| Crystal | Space group | Case | Theory | Remark | Result |
|---|---|---|---|---|---|
| kesterite-type Cu2GeS4Zn | - | +3% biaxial strain in the (100) plane | HSE06 | without LO-TO splitting | maximum zone-center phonon frequency (no LO-TO splitting) 371 cm^-1 |
| CsNbO3 | R3m, No. 160 | - | LDA | - | lowest optical phonon frequency at Γ (imaginary shown as negative) 163.1 cm^-1 |
| LaPdSi | P6_3/mmc, No. 194 | - | N12 | - | mean density of states in a window of roughly ±0.2 eV centred on EF 0.979 states/eV per atom; isotropic shear modulus μ (Hill approximation) 36.22 GPa; E_Hill 97.21 GPa; second-order elastic constant C11 170.0 GPa; second-order elastic constant C12 101.6 GPa; second-order elastic constant C13 73.35 GPa |
| GaLiSe4Zn2 | I-42m, No. 121 | - | vdW-DF2 | - | CBM effective mass 0.12 m_e |